Calculated properties

r2SCAN+rVV10 predicts that the reaction SiH2(NEt2)2 → SiH(NEt2)2* + H* (SiH2(NEt2)2 = bis(diethylamino)silane) at a full inhibitor layer of aniline (bound by aniline → C6H6N* + ½ H2; 1.9 per nm²) on clean Ru(0001) (1.57 nm² of surface per supercell) has a reacting Si-H distance at the transition state of 2.16 Å, a reacting Si-Ru distance at the transition state of 2.34 Å and a reacting H-Ru distance at the transition state of 1.63 Å.